DFT results

formula & system & theory & remark & Hf 4f7/2 BE (vs. E$_{vac}$ of the adsorbate-free surface, one-point calibration to experiment) [eV] \\
\hline
amorphous HfO2 with 6.7 OH per nm² & surface Hf atom (bonded to 6 O, and to 2 O of the adsorbate; 3.1 Å below the adsorbate-free surface's top heavy atom) beside reacted tBuCOOH (split into C5H9O2 (on Hf) and H (on O)), coverage 0.84 per nm² & HSE06 ΔSCF on r²SCAN+rVV10 geometries & its lab check passed, but had no case like this; one small patch, and a learned potential made the glass; its calibration, in a metal, may not carry over; other products may be lower; less sure for a transition metal in a compound & 20.93 \\